{"formula": "Ni2LaAs2(103)", "sg": "I4/mmm", "case": "spin-unpolarized", "xc": "r2SCAN", "surface energy [J m-2]": 0.7}
{"formula": "LiAlB4C4", "sg": "C2/m", "xc": "r2SCAN", "shear modulus of elasticity [GPa]": 110, "tensile modulus [GPa]": 263}
{"formula": "CoW2MgP4", "sg": "P3m1", "xc": "r2SCAN+rVV10", "calculated bandgap energy [eV]": 0.0}
{"formula": "manganese monoxide (MnO)", "sg": "P-6m2", "xc": "r2SCAN+U", "energy gain of the lowest magnetic state found (collinear or noncollinear) over the trial's own order [meV per magnetic atom]": 4.8, "frozen-geometry noncollinear (NCL) energy gain [meV per magnetic atom]": 11.5, "spin-spin angle θij of the nearest noncollinear pair [degrees]": 120, "stabilisation energy of non-collinear magnetic order with respect to the lowest-energy collinear order [meV per magnetic atom]": 4.8, "noncoplanar energy gain ΔE vs. the lowest collinear or coplanar spin arrangement [meV per magnetic atom]": 0.0, "stabilization energy of the lowest collinear or noncollinear state relative to the ferromagnet [meV per magnetic atom]": 135}
{"formula": "IrTiO4", "sg": "Pc", "xc": "r2SCAN", "formation energy per atom [eV atom⁻¹]": -2.1}
{"formula": "YRh(BO3)2", "sg": "C2/c", "xc": "r2SCAN", "crystal density [g/cm3]": 5.33, "decomposition energy ΔEd (compound minus competing phases) [meV atom⁻¹]": 47, "cohesion energy [eV atom⁻¹]": 6.42}
{"formula": "CuLaSiTe4", "sg": "P4/nbm", "xc": "r2SCAN+rVV10", "net spin moment [μ_B/atom]": 0.0}
{"formula": "CaCo3O6", "sg": "Cmcm", "case": "(312) surface", "xc": "r2SCAN", "surface energy [J m-2]": 1.4}
{"formula": "TiZrZn2Te6", "sg": "Pm", "xc": "r2SCAN+rVV10", "crystal density [g/cm3]": 6.02, "decomposition energy ΔEd (compound minus competing phases) [meV atom⁻¹]": 34, "cohesion energy [eV atom⁻¹]": 3.67, "D(EF) [per eV per atom]": 0.19}
{"formula": "Sn2ZnAgTa2TiGe", "sg": "P4bm", "xc": "r2SCAN", "crystal density [g/cm3]": 9.84, "decomposition energy ΔEd (compound minus competing phases) [meV atom⁻¹]": 209, "cohesion energy [eV atom⁻¹]": 4.47, "D(EF) [per eV per atom]": 0.52}
{"formula": "Pd5C3Bi", "sg": "P312", "xc": "r2SCAN", "volume per atom [Å^3/atom]": 14}
{"formula": "PdFe5", "sg": "Cmme", "xc": "r2SCAN", "remark": "the magnetic order is undecided", "net spin moment [μ_B/atom]": 2.3}